First-principles data

(0001)-oriented ZrAl4C4 surface [P-3m1]; RPBE; ΔE_ads(NH) at the RPBE level 1.44 eV